At the r2SCAN meta-GGA level, Sr2ZnO2Cl2 (I4/mmm) shows an energy above the convex hull of 11 meV/atom, an atomisation energy per atom of 4.47 eV/atom and a mass per unit volume of 4.52 g/cm3.
At the r2SCAN meta-GGA level, Rh2PtSn2 (Cmc21) shows a bare plasma frequency ω_pl of 3.09 eV, an rms electron group velocity at E_F of 3.93 ×10⁵ m/s, a figure of merit ρ_0λ of 21.9 ×10⁻¹⁶ Ω m², an ω_p,min of 2.48 eV, a maximum Drude plasma frequency of 3.39 eV and a resistivity × MFP along the best axis of 19.1 ×10⁻¹⁶ Ω m².
According to r2SCAN meta-GGA, ordered Mg0.2Zn0.8Ni (No. 123) has an energy width ΔE of the hyperbolic window of 0.00 eV and an average interband ε₂ between 800 and 2500 nm of 28.
At the r2SCAN+U+rVV10 level, Cl6CoTlV (No. 5) shows a VBM-referenced center of mass of the occupied V 3d partial DOS of -1.80 eV, an occupation n_3p per Cl atom of 5.5 and a VBM-referenced center of mass of the occupied Cl 3p partial DOS of -2.50 eV.
According to r2SCAN meta-GGA, Mg6MnPt5 (No. 71) has a Fermi-level DOS projected onto Mn 3d orbitals (per eV per Mn atom) of 0.33 and a Fermi-level DOS projected onto Pt 5d orbitals (per eV per Pt atom) of 0.11.
According to r2SCAN meta-GGA, Ca2In3La (No. 65) has a mean Bader basin volume V_Bader of Ca of 15.5 Å³, a mean Bader basin volume V_Bader of La of 26.7 Å³ and a mean Bader basin volume V_Bader of In of 39.3 Å³.
According to r2SCAN+U, Fe2MgNbO6 (No. 1) has an electron DOS mass m_de of 8.8 m_e, an effective density of states at the conduction band edge at 300 K of 6.6e+20 cm⁻³, an energy separation to the next conduction band of the same spin of 0.01 eV, a separation between the spin-up and spin-down conduction band minima of 0.84 eV, a valence band DOS mass of 22 m_e and a VB effective density of states at 300 K of 2.6e+21 cm⁻³.
At the r2SCAN+U level, FeO6V2 (No. 15) shows a stiffness coefficient c11 of 112 GPa, a stiffness coefficient c12 of 49.0 GPa, a stiffness coefficient c13 of 44.4 GPa, a stiffness coefficient c22 of 86.9 GPa, a stiffness coefficient c23 of 36.6 GPa and a stiffness coefficient c33 of 112 GPa.